DFT results

When an In atom (bonded to 4 O; to 5 O without the defect; 2.14 Å from the defect) at an O vacancy (charge 0; the missing O was bonded to 1 In and 3 Zn; nearest metals Zn at 1.5 Å, Zn at 1.5 Å, In at 2.1 Å, Zn at 2.5 Å and Zn at 3.0 Å) in amorphous In-Zn oxide (In:Zn = 1:3) is calculated with HSE06 on r²SCAN geometries (remark: such values missed their lab check, which had only other elements; a learned potential made the glass; it may ionize in a larger cell; the sign means little, as η is near 1), the ¹¹⁵In NMR quadrupolar coupling parameter C_Q is -175 MHz.